Calculated properties

Compound, Case, Theory, Remark, Formation enthalpy [eV]
tausonite (strontium titanate), "neutral native oxygen interstitial, 40-atom simulation cell, with respect to the elemental phases", GGA-PBEsol, doubtful: it includes the strain energy of another functional's geometry, 4.1